Calculated properties

- C4HfSi3 (P3m1, no. 156): GFN1-xTB (tight binding) volume 12.5 Å³/atom
- Al2BaHfO6 (R32, no. 155): SevenNet-l3i5 (machine-learned potential) (remark: without LO-TO splitting) highest zone-center phonon frequency 723 cm-1
- La2O6PbTi (R32, no. 155), at 6 GPa: r2SCAN+rVV10 hole mass (harmonic mean over directions) 1.823 m_e
- Co2Li (P63/mmc, no. 194), ferromagnetic configuration: PBEsol volume 11.8 Å³/atom